* Ge4SSe3 (No. 2), O_Se center, ordered compound, not a random alloy, Wyckoff site 2i, 3 × Ge at d_avg = 2.56 Å: r²SCAN+rVV10 QTAIM charge of the O atom with the defect in the 0 charge state -1.27 e